Mo at the Σ5 (210)[001] symmetric tilt grain boundary in fcc Rh, one solute atom per 0.81 nm² / r2SCAN meta-GGA (remark: not checked against measurements; the host has moments that may be an artifact) / free surface segregation energy E_seg (bulk Rh substitutional reference, most stable site on either fracture surface, exothermic negative) -0.22 eV